DFT results

MgMnCr4Se8 [No. 216] by r²SCAN -> computed least direct gap 1.23 eV
CaZrN2 [No. 166] by r²SCAN -> computed least direct gap 1.47 eV
RbFe(SO4)2 [No. 147] by r2SCAN+U -> computed least direct gap 2.61 eV
Sr4SbPO [I4mm] by r2SCAN+rVV10 -> computed least direct gap 1.50 eV, computed band gap with spin-orbit coupling 1.36 eV
Nb4Co5As5 [No. 82] by r²SCAN -> computed least direct gap 1.34 eV
LuGaO3 [No. 194] by r²SCAN -> computed least direct gap 3.36 eV
BaCaSbF7 [P21/c] by r²SCAN -> computed least direct gap 5.21 eV, computed band gap with spin-orbit coupling 4.94 eV
Li2PbO3 [No. 15] by r²SCAN -> computed least direct gap 1.68 eV, computed band gap with spin-orbit coupling 1.58 eV
CsVI3 [No. 194] by r2SCAN+U+rVV10 -> computed least direct gap 2.84 eV, computed band gap with spin-orbit coupling 2.76 eV
CuO [P42/mmc] by r²SCAN -> computed least direct gap 0.82 eV
NaGeTaO5 [No. 15] by r²SCAN -> computed least direct gap 4.06 eV, computed band gap with spin-orbit coupling 4.03 eV
dittmarite-type NH4NiPO4·H2O by r2SCAN+U+rVV10 -> computed least direct gap 4.40 eV
GdCuOSe [No. 129] by r²SCAN -> computed least direct gap 1.76 eV
SrSnF6 [No. 225] by r²SCAN -> computed least direct gap 6.70 eV, computed band gap with spin-orbit coupling 6.70 eV
SrDy2Al2O7 [No. 139] by r²SCAN (remark: 4f levels left out) -> computed least direct gap 4.93 eV
NaCa2IO6 [P21/c] by r²SCAN -> computed least direct gap 3.85 eV, computed band gap with spin-orbit coupling 3.72 eV